Within PBEsol ΔSCF on HSE06 geometries, a Si atom (bonded to 1 H at 1.49 Å, 2 O at 1.63 Å and 1 Ge at 2.46 Å; bonded to the added H; 0.5 Å into the amorphous SiO2 from the Si0.75Ge0.25/SiO2 interface at the channel's upper face) at interstitial H (charge 0; spin moment 1 μB; 1.4 Å into the amorphous SiO2 from the Si0.75Ge0.25/SiO2 interface at the channel's upper face) in a stack of HfO$_2$ with an interfacial layer of SiO$_2$ on Si$_{0.75}$Ge$_{0.25}$(001) strained to match silicon (remark: atoms' shifts narrowly missed their lab check; one small model of the interface; the alloy is an ordered stand-in; the mean of any spin-split line; the frozen core made Si's shifts 12% too large in test molecules; includes this model's interface dipole) is found to have an E$_B$(Si 2p) − ⟨E$_B$⟩(Si 2p inside defect-free Si$_{0.75}$Ge$_{0.25}$) of 1.82 eV.